Calculated properties

At the RPBE level, beryl (Be<sub>3</sub>Al<sub>2</sub>Si<sub>6</sub>O<sub>18</sub>) shows an incompressibility of 161 GPa. When it is measured, the bulk modulus is 181 GPa (beryl, 298 K, adiabatic, Voigt-Reuss-Hill average).

At the r2SCAN, Reuss's bound at 300 K level, YAl<sub>2</sub> [#227] shows an incompressibility of 82 GPa. Measurements on it find a bulk modulus of 80 GPa.

At the LAK, under hydrostatic pressure level, Mn3O4 [I41/amd] shows an incompressibility of 135 GPa. In experiments on it, the bulk modulus is 137 GPa (hausmannite, powder, isothermal, K' assumed 4, diamond anvil cell XRD).

According to revPBE+D3, C15 ZrCr<sub>2</sub> [#227] has an incompressibility of 194 GPa. As measured, it has a bulk modulus of 162 GPa (C15).

At the B3LYP level, zinc-blende HgSe shows an incompressibility of 42 GPa. Experimentally, HgSe (F-43m) has a bulk modulus of 48.3 GPa.

According to r2SCAN, NaBH4 [P42/nmc] has an incompressibility of 22 GPa. In experiments on NaBH4 (P42/nmc), the bulk modulus is 22.2 GPa (tetragonal).

According to r2SCAN+U, Reuss's bound at 300 K, LiCrGe2O6 [P21/c] has an incompressibility of 104 GPa.

According to r2SCAN0, scheelite-type BaWO<sub>4</sub> [#88] has an incompressibility of 65 GPa. Experiment gives it a bulk modulus of 57 GPa.